DFT results

Calculations on an O atom (bonded to 2 In, 1 Ga and 1 Zn; 2.42 Å from the defect) at interstitial H (charge +1; as a hydroxyl; nearest metals Zn at 2.3 Å, In at 2.5 Å, Zn at 2.6 Å, Ga at 2.6 Å and Zn at 2.8 Å) in amorphous InGaZnO4 with r2SCAN (remark: such values missed their lab check; a learned potential made the glass) yield a ¹⁷O quadrupole coupling C_Q (eQV_zz/h) of -2.14 MHz and an asymmetry parameter η of the electric field gradient tensor of 0.82.
With LAK on r2SCAN geometries, we obtain for an O atom (bonded to 3 Ga at 1.86 to 1.87 Å) in amorphous Ga-Zn mixed oxide with a molar Ga-to-Zn ratio of 5:1 (defect-free, quenched sample 1) (remark: such values missed their lab check; a learned potential made the glass) a ¹⁷O quadrupole coupling C_Q (eQV_zz/h) of 5.51 MHz.
Calculations on an O atom (bonded to 2 In and 1 Ga; 3.90 Å from the defect) at interstitial H (charge -1; as a hydroxyl; nearest metals Ga at 2.4 Å, In at 2.7 Å, In at 2.7 Å, In at 2.8 Å and In at 2.8 Å) in non-crystalline In–Ga–Zn oxide with [In]:[Ga]:[Zn] = 2:1:1 with HSE06 on r2SCAN geometries (remark: such values missed their lab check; a learned potential made the glass; metals trap two of the electrons, and in HSE06 such forms are almost never as stable as charge +1) yield a ¹⁷O quadrupole coupling C_Q (eQV_zz/h) of 4.63 MHz.
With LAK on r2SCAN geometries, we obtain for an O atom (bonded to 4 In at 2.12 to 2.29 Å) in non-crystalline In–Ga–Zn oxide with [In]:[Ga]:[Zn] = 10:1:1 (defect-free, quenched sample 2) (remark: such values missed their lab check; a learned potential made the glass) a ¹⁷O quadrupole coupling C_Q (eQV_zz/h) of -2.73 MHz.